First-principles data

rVV10 predicts that δ-GaSe in P63mc (+1% [11-20] uniaxial strain) has an energy relative to the unstrained cell of 0.609 meV/atom and a uniaxial stress, positive in tension of 0.758 GPa.
r2SCAN+D3(BJ)+SOC predicts that Hg2ZnSeTe2 in Imm2 (-3.6% uniaxial strain along [100], other dimensions held) has an energy relative to the unstrained cell of 9.793 meV/atom and a uniaxial stress, positive in tension of -2.949 GPa.